DFT results

Sn2Si5Ge7 in Cm by r2SCAN meta-GGA -> lattice parameter along the a axis 6.985 Å, unit-cell parameter b 4.032 Å, c-axis lattice parameter 23.27 Å
Mg2SO in P4/mmm by LAK -> calculated band gap 4.04 eV